Computed values

Ti3CrW2N6 (P-6, hexagonal) was studied in MACE-MPA-0 (machine-learned potential), where its isotropic shear modulus μ (Hill approximation) equals 62.06 GPa, its E_VRH equals 172.4 GPa, its c11 equals 308.3 GPa, its c12 equals 256.2 GPa, its c13 equals 174.6 GPa and its c33 equals 531.8 GPa.
Within PET-MAD-S 1.6 (machine-learned potential), ordered Hf0.5Zr0.5C (P4/mmm, tetragonal) (on the lattice of HfTiC2) is found to have an isotropic shear modulus μ (Hill approximation) of 212.8 GPa, an E_VRH of 525.4 GPa, a c11 of 589.1 GPa, a c12 of 264.1 GPa, a c13 of 129.8 GPa and a c33 of 741.5 GPa.
Within PET-OMat-S (machine-learned potential), PtPd3Ge4 (Pm, monoclinic) is found to have an isotropic shear modulus μ (Hill approximation) of 45.88 GPa and an E_VRH of 122.7 GPa.
CsRbPtI6 (F-43m, cubic) was studied in DFT (PBEsol), where its isotropic shear modulus μ (Hill approximation) equals 5.98 GPa, its E_VRH equals 15.37 GPa, its c11 equals 17.06 GPa, its c12 equals 9.29 GPa and its c44 equals 7.99 GPa.
Within DFT (PBE), vacancy-ordered double perovskite dicesium tin hexaiodide is found to have an isotropic shear modulus μ (Hill approximation) of 3.47 GPa, an E_VRH of 8.92 GPa, a c11 of 10.07 GPa, a c12 of 5.43 GPa and a c44 of 4.54 GPa.
ZnTiCSe (R3m, rhombohedral) (on the lattice of ZnTiCS) was studied in SevenNet-l3i5 (machine-learned potential), where its isotropic shear modulus μ (Hill approximation) equals 7.60 GPa, its E_VRH equals 21.89 GPa, its c11 equals 69.73 GPa, its c12 equals 52.06 GPa, its c13 equals 51.61 GPa and its c33 equals 119.0 GPa.
GeTiO4 (Cmmm, orthorhombic) (on the lattice of GeSiO4) was studied in rigid-ion Morse (force field), where its isotropic shear modulus μ (Hill approximation) equals 191.7 GPa, its E_VRH equals 498.6 GPa, its Voigt-Reuss-Hill Poisson ratio ν_VRH equals 0.300, its longitudinal sound speed in the polycrystalline material equals 10.80 km/s, its speed of sound (shear waves, polycrystal) equals 5.770 km/s and its θ_D from the mean sound velocity equals 927.1 K.
Ba3ZrSn2O9 (P4/mmm) was studied in rigid-ion Morse (force field), where its isotropic shear modulus μ (Hill approximation) equals 97.13 GPa, its E_VRH equals 243.0 GPa, its c11 equals 306.7 GPa, its c12 equals 91.28 GPa, its c13 equals 92.73 GPa and its c33 equals 298.1 GPa.